Computed values

DFT-HSE06 gives MoTl2O6 (Aea2) a calculated minimum direct band gap of 1.40 eV.
DFT-HSE06 gives NbNaN2 (R-3m) a calculated minimum direct band gap of 2.27 eV, a bandgap calculated with spin–orbit coupling (SOC) of 1.94 eV, a density ρ of 5.05 g/cm3 and an energy relative to competing phases of 14 meV/atom.
DFT-HSE06 gives Sr4GeO6 (R-3c) a calculated minimum direct band gap of 4.50 eV.
DFT-HSE06 predicts that GeNb2Te4 (P2_1/c) has a calculated minimum direct band gap of 0.49 eV and a bandgap calculated with spin–orbit coupling (SOC) of 0.22 eV.